DFT results

TiCu2Li2S4 in I-42m by DFT-PBEsol -> elastic constant C13 28.44 GPa, elastic constant C33 56.00 GPa, elastic constant C44 9.90 GPa, Poisson's ratio (Hill average) 0.320, longitudinal speed of sound in a polycrystal 4.713 km/s, transverse speed of sound in a polycrystal 2.427 km/s